Calculated properties

Within Stillinger-Weber (force field), coloradoite (HgTe) (-2.4% biaxial strain in the (001) plane) is found to have an elastic strain energy of 6.074 meV atom⁻¹ and an average in-plane stress (tensile positive) of -1.219 GPa.
monoclinic WMo2S2Se4 (#8) (+1.2% uniaxial strain along [010]) was studied in GFN1-xTB (tight binding), where its elastic strain energy equals 1.190 meV atom⁻¹ and its uniaxial stress (tension positive) equals 1.678 GPa.
Within DFT-PBEsol, orthorhombic BeSiN2 (-1.6% biaxial strain in the (001) plane) is found to have an elastic strain energy of 8.051 meV atom⁻¹ and an average in-plane stress (tensile positive) of -9.972 GPa.
trigonal ordered Sc0.25Al0.75N (#156) (-1% biaxial strain in the (0001) plane) was studied in DFT-r2SCAN, where its elastic strain energy equals 2.846 meV atom⁻¹ and its average in-plane stress (tensile positive) equals -3.885 GPa.